Formula	Symmetry	Method	Crystal elongation from the Wulff construction	Wulff shape flatness	Area fraction of the dominant facet family in the Wulff shape [%]	Average surface energy of the equilibrium crystal shape [J/m2]	Formation energy of a 5 nm nanoparticle [eV per atom]	Wulff shape sphericity Ψ
PbSe2	I4/mcm	r2SCAN+rVV10	1	1.2	63	0.42	-0.326	0.93
Dy2PtSn	P21/m	r2SCAN+rVV10	1.06	1.059	27	1.21	-0.893	0.91